* Gd2 Pt1 Ru1 (space group P4/mmm), U: 5, valence: 3: r²SCAN+U, with Gd³⁺ and U = 5 eV r2SCAN+U band gap including 4f electrons 0.00 eV
* As1 Eu2 I1 (space group R-3m), U: 2, valence: 2: r²SCAN+U, with Eu²⁺ and U = 2 eV r2SCAN+U band gap including 4f electrons 0.21 eV